Computed values

Compound; Symmetry; Method; Remark; Calculated band gap [eV]
Sr2Ge2As3Cl3; Cm; PBE; doubtful: the gap is so narrow that the bands may be crossed or inverted; 0.09